{"compound": "aqueous [Ge(C2H3O2)2(OH)3]⁻", "system": "trigonal bipyramidal, singlet, ligand bound by 2 carboxyl O; ligand, in any protonation state: acetate", "method": "B3LYP-D4/C-PCM with no outer waters", "bond distance from germanium to the nearest carboxyl oxygen of the ligand [angstrom]": 1.918, "d_max(Ge–O_carboxyl) [angstrom]": 2.029, "shortest Ge–O(hydroxo) bond distance [angstrom]": 1.785, "maximum Ge–O bond length to a hydroxide ligand [angstrom]": 1.798}